Computed values

Within DFT (r2SCAN), Ag<sub>3</sub>AlSn in P2<sub>1</sub>/m, #11 is found to have a hyperbolic bandwidth of 0.00 eV and an absorptive part ε<sub>2</sub> of the interband dielectric function averaged from 800 to 2500 nm of 54.
Zr<sub>3</sub>RhZn<sub>2</sub> in P4/mmm, #123 was studied in DFT (r2SCAN), where its hyperbolic bandwidth equals 0.00 eV and its absorptive part ε<sub>2</sub> of the interband dielectric function averaged from 800 to 2500 nm equals 39.
Within DFT (r2SCAN), Sr<sub>2</sub>Mg<sub>5</sub>In<sub>5</sub> in Pmmm, #47 is found to have a hyperbolic bandwidth of 0.00 eV and an absorptive part ε<sub>2</sub> of the interband dielectric function averaged from 800 to 2500 nm of 44.
Within DFT (r2SCAN), Y<sub>3</sub>P<sub>2</sub>S in Immm, #71 is found to have a hyperbolic bandwidth of 0.00 eV and an absorptive part ε<sub>2</sub> of the interband dielectric function averaged from 800 to 2500 nm of 0.72.